Formula, Space group, System, Functional, Result
CuRu4Ta3, #47, uniaxial [001] strain of +4.5%, DFT-r2SCAN, density of states N(E) averaged over approximately EF ± 0.2 eV 0.313 states/eV per atom; strain energy 23.31 meV per atom; uniaxial normal stress (compression negative) 11.03 GPa
SnMnSr2O6, #87, -, PET-OMat-S (machine-learned potential), cell volume per atom 12.6 Å3/atom
titanium(II) selenide, #194, -, DFT-r2SCAN, minimum optical phonon frequency ω_min at the Γ point (imaginary modes negative) 170.4 cm^-1
TaRb2CsSe4, #121, same cell size and shape as CsRb2TaPo4, r²SCANh, computed Eg 3.05 eV